Computed values

tetragonal Sc2Au2ZnCu (I4/mmm, No. 139) by GGA-PBEsol (remark: without LO-TO splitting) → maximum zone-center phonon frequency (no LO-TO splitting) 262 cm⁻¹
trigonal LiCu3SSe (P3m1, No. 156) by PET-OMAD-S (machine-learned potential) → cell volume per atom 19.7 A^3/atom